Calculated properties

Task: estimate the PET-OMat-S (machine-learned potential) result for Ag1 Mg1 Na1 S4 Sn1 (No. 82) (remark: doubtful: the cell and its end members may not have kept one structure).
Answer: energy of mixing from MgAg2SnS4 and MgNa2SnS4 in the I-4 structure 11.77 meV/atom